First-principles data

Task: estimate the r2SCAN result for La₂MgRuO₆ (lanthanum magnesium ruthenium oxide) in R3̄.
Answer: electron density of states mass 5.8 m_e, effective density of conduction states at 300 K 3.5e+20 per cm³, distance to the next conduction band of its spin 0.00 eV, distance to the conduction bottom of the other spin 2.02 eV, hole mass 4.5 m_e and hole density of states mass 7.5 m_e

Q: What does r2SCAN give for LiYW2O8 in P2/c?
A: The electron density of states mass is 5.3 m_e, the effective density of conduction states at 300 K is 3e+20 per cm³, the distance to the next conduction band is 0.00 eV, the hole mass is 3.5 m_e, the hole density of states mass is 4.1 m_e and the effective density of valence states at 300 K is 2.1e+20 per cm³.

Q: What does r2SCAN give for FeON in I4/mmm?
A: The electron density of states mass is 9.0 m_e, the effective density of conduction states at 300 K is 6.8e+20 per cm³, the distance to the next conduction band of its spin is 0.04 eV, the hole mass is 2.5 m_e, the hole density of states mass is 3.6 m_e and the effective density of valence states at 300 K is 1.7e+20 per cm³.

Q: What does r2SCAN give for Zr₂FePtBi₂ intermetallic in I4̄2d?
A: The electron density of states mass is 0.36 m_e, the effective density of conduction states at 300 K is 5.4e+18 per cm³, the distance to the next conduction band is 0.09 eV, the hole mass is 1.7 m_e, the hole density of states mass is 4.8 m_e and the effective density of valence states at 300 K is 2.7e+20 per cm³.

Q: What does r2SCAN give for CaMg₂ZnF₈ (calcium magnesium zinc fluoride) in Cmmm?
A: The electron density of states mass is 0.56 m_e, the effective density of conduction states at 300 K is 1.1e+19 per cm³, the distance to the next conduction band is 2.69 eV, the hole mass is 4.1 m_e, the hole density of states mass is 18 m_e and the effective density of valence states at 300 K is 1.9e+21 per cm³.

Task: estimate the r2SCAN result for half-Heusler NbIrSn.
Answer: electron density of states mass 0.64 m_e, effective density of conduction states at 300 K 1.3e+19 per cm³, distance to the next conduction band 0.93 eV, hole mass 0.70 m_e, hole density of states mass 3.7 m_e and effective density of valence states at 300 K 1.8e+20 per cm³

Q: What does r²SCAN+rVV10 give for C₂H₈ONI in P1̄?
A: The electron density of states mass is 0.68 m_e, the effective density of conduction states at 300 K is 1.4e+19 per cm³, the distance to the next conduction band is 0.99 eV, the hole mass is 2.0 m_e, the hole density of states mass is 6.5 m_e and the effective density of valence states at 300 K is 4.1e+20 per cm³.

Task: estimate the r²SCAN+rVV10 result for K₂ZnTe₂ (potassium zinc telluride) in Ibam.
Answer: electron density of states mass 1.1 m_e, effective density of conduction states at 300 K 3e+19 per cm³, distance to the next conduction band 1.00 eV, hole mass 1.9 m_e, hole density of states mass 2.5 m_e and effective density of valence states at 300 K 9.9e+19 per cm³

Task: estimate the r2SCAN result for Cs₂TlHg₂F₇ (cesium thallium mercury fluoride) in I4/mmm.
Answer: electron density of states mass 0.82 m_e, effective density of conduction states at 300 K 1.9e+19 per cm³, distance to the next conduction band 0.51 eV, hole mass 1.8 m_e, hole density of states mass 10 m_e and effective density of valence states at 300 K 8.5e+20 per cm³

Q: What does r2SCAN give for Na₂Mn₂GeS₆ in C2/m?
A: The electron density of states mass is 7.8 m_e, the effective density of conduction states at 300 K is 5.5e+20 per cm³, the distance to the next conduction band of its spin is 0.01 eV, the hole mass is 3.9 m_e, the hole density of states mass is 10 m_e and the effective density of valence states at 300 K is 8e+20 per cm³.

Q: What does r2SCAN give for Sr₂Cu₂ZrSe₅ (strontium copper zirconium selenide) in C2/m?
A: The electron density of states mass is 0.64 m_e, the effective density of conduction states at 300 K is 1.3e+19 per cm³, the distance to the next conduction band is 1.17 eV, the hole mass is 0.73 m_e, the hole density of states mass is 0.83 m_e and the effective density of valence states at 300 K is 1.9e+19 per cm³.

Q: What does r²SCAN+rVV10 give for ordered Y₂Se₂.₅S₀.₅ in C2/m?
A: The electron density of states mass is 1.1 m_e, the effective density of conduction states at 300 K is 3e+19 per cm³, the distance to the next conduction band is 2.06 eV, the hole mass is 0.70 m_e, the hole density of states mass is 0.70 m_e and the effective density of valence states at 300 K is 1.5e+19 per cm³.